First-principles data

Within DD-RSH-CAM, the Re_{In} defect in zinc blende InAs is found to have a distance between Re and its nearest neighbor As in the 0 charge state of 2.41 Å and an off-centre displacement of the Re atom at charge 0 of 0.04 Å.